Mo4Ni3 (space group P6/mmm) was studied in SCAN (remark: doubtful: it includes the strain energy of another functional's geometry), where its E_f equals 0.06 eV per atom.
In the lab, unstrained NiMn (L1_0, P4/mmm) shows a band gap of 0 eV (a metal, no gap). Within HISS, B2 NiMn (+4.5% axial strain in the [111] direction) is found to have a calculated energy band gap of 0.00 eV.
Within M08-SO, tetragonal NaLiCdTiO4 (space group I-4, tetragonal) ((001)-plane biaxial strain: -3%) is found to have a calculated energy band gap of 6.93 eV.
When unstrained FeGe (B20, P213) is measured, the saturation moment per atom is 0.5 μB (bulk, field-saturated helimagnet). Within HISS, kagome FeGe ((10-10)-plane biaxial strain: -3%) is found to have a total magnetic moment per atom of 1.33 μB/atom.
rhombohedral InGeSb (space group R-3m, rhombohedral) was studied in LDA, where its electronic density of states near the Fermi level (within about 0.2 eV) equals 0.198 states/eV per atom.
Within DD-r²SCANH, Be2Sn2P3As (space group C2) (-1.2% biaxial strain in the (001) plane) is found to have a calculated minimum direct band gap of 1.709 eV.
monoclinic Al4N3P (space group Pm, monoclinic) was studied in PET-OMat-S (machine-learned potential), where its lowest zone-center optical phonon frequency (negative if imaginary) equals 166.8 1/cm.
Within PBEsol, Y2ZrCu3 (space group P-3m1) is found to have a B0 of 90 GPa.